DFT results

With r2SCAN+rVV10, we obtain for Ra3NCl3 [C2/m] a mean Bader charge (Ra) of 1.49 e, a mean Bader charge (N) of -1.89 e and a mean Bader charge (Cl) of -0.86 e. With r2SCAN+rVV10, we obtain for C2H4Cl2Pt [P-1] an electrons per atom (filled shells, Pt 5d) of 8.4, a band centre from the valence band top (filled shells, Pt 5d) of -2.09 eV, an electrons per atom (filled shells, C 2p) of 3.2, an electrons per atom (filled shells, H 1s) of 0.7, a band centre from the valence band top (filled shells, H 1s) of -5.83 eV and an electrons per atom (filled shells, Cl 3p) of 5.4.